Task: estimate the BEEF-vdW result for Cu2ZnSiSe4 (No. 31).
Answer: calculated largest energy gap near the Fermi level 0.637 eV and calculated energy gap between occupied and unoccupied states 0.637 eV
In the lab, it shows a band gap of 2.2 eV (wurtz-stannite, indirect, E parallel to c, extrapolated to 0 K).